First-principles data

Cs4RhO4 in I4/m, (100) surface, 4.3 Å film by HSE06 (remark: not the ground state) -> mean distance to the nearest neighbour 2.359 Å, distance between the film's outermost nuclei 3.851 Å, shortest distance between two atoms 1.891 Å
Ca3Pd2Sn3 in C2/m, (010) surface, 9.2 Å film by PBEsol -> mean distance to the nearest neighbour 2.816 Å, distance between the film's outermost nuclei 7.266 Å, shortest distance between two atoms 2.663 Å
(110) Heusler MgNi₂Sb surface, 8.6 Å thick film by r2SCAN -> mean distance to the nearest neighbour 2.563 Å, distance between the film's outermost nuclei 6.968 Å, shortest distance between two atoms 2.493 Å
(100) Ba₈Ca surface in I4/mmm, No. 139, 6.4 Å thick film by r2SCAN -> mean distance to the nearest neighbour 4.247 Å, distance between the film's outermost nuclei 4.326 Å, shortest distance between two atoms 4.111 Å
(100) LaIr₂B₂C surface in I4/mmm, No. 139, 3.8 Å thick film by r2SCAN -> mean distance to the nearest neighbour 1.870 Å, distance between the film's outermost nuclei 1.832 Å, shortest distance between two atoms 1.483 Å
(010) SrMg₅In₂ surface in Immm, No. 71, 4.3 Å thick film by r2SCAN -> mean distance to the nearest neighbour 2.963 Å, distance between the film's outermost nuclei 2.881 Å, shortest distance between two atoms 2.881 Å
(101̄0) alpha-uranium trioxide surface in P3̄m1, No. 164, 13.0 Å thick film by HSE06 -> mean distance to the nearest neighbour 2.094 Å, distance between the film's outermost nuclei 11.87 Å, shortest distance between two atoms 2.009 Å
(110) ordered Hf₀.₈Ti₀.₂Zn surface in P4/mmm, No. 123, 9.1 Å thick film by r2SCAN -> mean distance to the nearest neighbour 2.786 Å, distance between the film's outermost nuclei 6.956 Å, shortest distance between two atoms 2.669 Å
(112̄0) Ta₂VO₆ surface in P3̄1m, No. 162, 10.3 Å thick film by r2SCAN -> mean distance to the nearest neighbour 1.951 Å, distance between the film's outermost nuclei 9.848 Å, shortest distance between two atoms 1.836 Å
ordered TaW₄.₅Mo₀.₅, (101̄0)-oriented film, film thickness ~8 Å, {211}-oriented with respect to the parent cubic axes, Co in place of the outermost W by PBEsol -> mean distance to the nearest neighbour 2.477 Å, height between the outermost atoms 6.129 Å, distance from a replaced site to the nearest atom of the rest of the film 2.337 Å
Ge2STe in P21/m, (110) surface, 9.9 Å film by HSE06 -> mean distance to the nearest neighbour 2.505 Å, distance between the film's outermost nuclei 10.05 Å, shortest distance between two atoms 2.325 Å
(110) In₂SbBi surface in I4̄2d, No. 122, 4.7 Å thick film by r2SCAN -> mean distance to the nearest neighbour 2.830 Å, distance between the film's outermost nuclei 3.175 Å, shortest distance between two atoms 2.799 Å